First-principles data

HSE gives AlIn5P3Sb3 [Amm2] (ε_[010] = +2.4%, uniaxial) a calculated band gap of 0.0 eV.